Simulation summary

MgMoF6 [C2/m, monoclinic], 2D sheet, 2-layer | r2SCAN+D3(BJ)-ATM | ionization energy: 6.58 eV
MgPSe3, bismuth-for-selenium substitution in a sheet, sublattice concentration 1/24 | SCAN+rVV10 | ionization energy: 5.67 eV
12H-cadmium iodide [P-3m1, trigonal], 2D sheet, 3-layer | N12 | ionization energy: 6.09 eV
Ta4SiSe8 [F-43m], (001) surface, 10.3 Å film | DFT-LDA | ionization energy: 4.62 eV
Lu2MoO6 [I-42m], (101) surface, 7.7 Å film | HSE06 hybrid DFT | ionization energy: 7.55 eV
(010) KCNSe surface [P21/c, monoclinic], thickness t = 3.7 Å | r2SCAN+D3(BJ)-ATM | ionization energy: 5.50 eV
ZnSnF6 (zinc hexafluorostannate) [R-3, rhombohedral], (10-10) face, thickness t = 7.6 Å | sX-LDA | ionization energy: 10.76 eV
(100) Ga4AlP4As surface [I-4m2, tetragonal], thickness t = 7.8 Å | HSE12 | ionization energy: 5.92 eV